Calculated properties

r²SCAN run on orthorhombic Sc2Mo3O12 (010), terminated by 4 O over Mo and 2 Mo finished: surface energy per unit area = 0.60 J m-2
r²SCAN run on t-Na3PS4 (001), terminated by 2 S over Na, from the bulk band edges finished: ionization potential = 5.86 eV
r2SCAN+U+rVV10 run on trigonal Br2 Ti1 (10-11) (P-3m1), terminated by Br over Ti, from the bulk band edges finished: ionization potential = 5.80 eV
r²SCAN run on tetragonal Al1 As1 O4 (112) (I-4), terminated by half a plane of O over 2 O and AlAs, from the bulk band edges finished: CBM depth below vacuum = 4.60 eV
r²SCAN run on monoclinic Ge2 N6 Sr5 (11-1) (C2/c), terminated by Sr over N finished: surface energy per unit area = 0.86 J m-2
r2SCAN+rVV10 run on Te0.259Zr0.741Se2 (P-3m1), disordered solid solution finished: formation energy per atom = -1.15 eV/atom
r²SCAN run on NaLa2IrO6 (P21/c), (010) surface, ending in O over O and La finished: surface energy per unit area = 1.20 J m-2
r2SCAN with HSE06 band edges run on hexagonal Ba1 Ge1 O6 Te1 (P-6c2), antimony atom occupying a germanium lattice site, at the allowed chemical potentials that minimize its formation energy (remark: further charges may be stable) finished: defect formation energy at the valence band maximum (q = +1) = -2.73 eV, defect formation energy at the valence band maximum (q = -1) = 6.15 eV
HSE06 run on hexagonal Cu1 Ge1 La3 Se7 (P6_3), magnesium atom occupying a copper lattice site (remark: further charges may be stable) finished: (+1/0) donor level above the valence band = 2.11 eV, (+1/0) donor level below the conduction band = 0.03 eV
r²SCAN run on rhombohedral B6 Ba2 Ca1 O12 (0001) (R-3c), terminated by Ba over B3O6, from the bulk band edges finished: ionization potential = 5.74 eV
HSE06 run on monoclinic Bi1 Lu1 O4 (110) (C2/c), terminated by O over Bi, from the bulk band edges finished: ionization potential = 7.32 eV
HSE06 run on Cu2O (Pn-3m), Mg on Cu's site next to Mg on Cu's site (remark: the host may rearrange around Mg_Cu–Mg_Cu(0)) finished: (+2/0) transition level above the valence band = 0.71 eV, (+2/0) transition level below the conduction band = 1.32 eV
HSE06 run on cubic In2O3, pair made of a zinc atom occupying an indium lattice site and a carbon atom occupying an oxygen lattice site (remark: C_O–Zn_In(+5) may not be converged; C_O(+6) may not be converged) finished: binding energy of the complex (Fermi energy at mid-gap, isolated defects minus complex) = 3.79 eV
r²SCAN run on rhombohedral Ag4 Ca1 Sb2 (10-11) (R-3m), terminated by half a plane of Sb over Ag finished: electron work function = 4.25 eV
r2SCAN+U run on Rh0.75Mo0.25O2 (P4_2/mnm), disordered solid solution finished: formation energy per atom = -1.33 eV/atom
r2SCAN with HSE06 band edges run on Bi2(SeO3)3 (P21/c), N on O's site, site 4e at 0.49 0.03 0.3 finished: FWHM at 300 K of the luminescence from electron capture by a centre of charge 0 = 0.64 eV
DD-RSH-CAM run on hexagonal Cu1 Ge1 La3 S7 (P6_3), iron atom occupying a copper lattice site (remark: further charges may be stable) finished: (+2/+1) double donor level above the valence band = 0.52 eV, (+2/+1) double donor level below the conduction band = 2.53 eV
r²SCAN run on ScZrAl2 (P4/mmm), (110) surface, ending in ScZrAl2 over ScZrAl2 finished: surface energy per unit area = 1.39 J m-2
r2SCAN with HSE06 band edges run on Aurivillius-phase SrBi2Ta2O9 (Cmc21), Li on Sr's site finished: FWHM at 300 K of the luminescence from electron capture by a centre of charge 0 = 0.69 eV
HSE06 run on tetragonal Mg1 Te2 Zn1 (P-4m2), zinc-on-tellurium antisite defect finished: (-1/-2) double acceptor level above the valence band = 2.39 eV, (-1/-2) double acceptor level below the conduction band = 0.16 eV
r2SCAN with HSE06 band edges run on monoclinic Ga2S3 (Cc), phosphorus atom occupying a sulfur lattice site, site at 0.36 0.41 0.12, multiplicity 4, Wyckoff letter a finished: number of singly occupied orbitals in the +1 charge state = 0.00, number of singly occupied orbitals in the 0 charge state = 1, number of singly occupied orbitals in the -1 charge state = 0.00
HSE06 run on tetragonal O4 Sn2 Ti1 (P4_2/mbc), indium atom occupying a tin lattice site finished: (+1/0) donor level above the valence band = 0.82 eV, (+1/0) donor level below the conduction band = 1.14 eV, (0/-1) acceptor level above the valence band = 0.86 eV, (0/-1) acceptor level below the conduction band = 1.10 eV
HSE06 run on monoclinic ZrO2 (P21/c), Ga on Zr's site (remark: the host may rearrange around Ga_Zr(+1)) finished: (+1/0) donor level above the valence band = 0.48 eV, (+1/0) donor level below the conduction band = 4.73 eV
HSE06 run on monoclinic Ge1 O6 Se2 (P2_1/c), antimony atom occupying a germanium lattice site finished: (+1/-1) transition level above the valence band = 3.94 eV, (+1/-1) transition level below the conduction band = 1.89 eV
HSE06 run on 3C-SiC (F-43m), pair made of interstitial hydrogen and a vacant carbon site finished: metastable (+2/+1) double donor level above the valence band = 0.81 eV, metastable (+2/+1) double donor level below the conduction band = 1.42 eV
HSE06 run on monoclinic H1 K1 O8 P2 Zr1 (P2/c), vacant hydrogen site finished: (+1/0) donor level above the valence band = 1.30 eV, (+1/0) donor level below the conduction band = 4.87 eV, (0/-1) acceptor level above the valence band = 1.37 eV, (0/-1) acceptor level below the conduction band = 4.81 eV
HSE06 run on Al2SnTe (I-42d), (101) surface, ending in half a plane of Al over Te, from the bulk band edges finished: ionization potential = 4.90 eV
r2SCAN with HSE06 band edges run on Bi2W2O9 (Pbcn), N on O's site, site 8d at 0.09 0.47 0.99 finished: zero-phonon line (ZPL) for electron capture at q = 0 = 2.38 eV, relaxation energy for electron capture in charge state 0 = 0.88 eV, average phonon energy for electron capture in charge state 0 = 72 meV, lower-bound Huang-Rhys factor for capture of an electron by the defect with charge 0 = 12.2, classical barrier for nonradiative electron capture in the 0 charge state = 0.64 eV, free-to-bound emission peak (radiative electron capture, initial q = 0) = 1.50 eV
r²SCAN run on monoclinic Al2 Fe8 Si1 (51-1) (C2/m), terminated by Al2 Fe8 Si1 over Al2 Fe8 Si1 finished: electron work function = 4.71 eV
r²SCAN run on tetragonal Ce3 Cl1 Ga4 (101) (I4/mcm), terminated by Cl over Ga and, on the other side, terminated by Ga over CeGa finished: mean specific surface energy = 1.08 J m-2, average isotropic surface stress (positive = tensile) = 0.9 N/m
r²SCAN run on TiNiSi-type LaPdSn (100), terminated by La over Sn finished: surface energy per unit area = 1.06 J m-2
r²SCAN run on tetragonal Dy1 Ge2 Rh2 (001) (I4/mmm), terminated by half a plane of Dy over Ge finished: surface energy per unit area = 1.34 J m-2